When a free-standing 0.62 nm diameter [001] nanowire of PtSi (Pnma) (12 atoms per repeat, as Pt6Si6) is calculated with r²SCAN (remark: not checked against measurements; partly reconstructed from the ideal cut), the excess energy with respect to bulk at 0 K is 1.017 eV per atom and the excess energy per unit nominal surface area at 0 K is 1.68 J/m^2.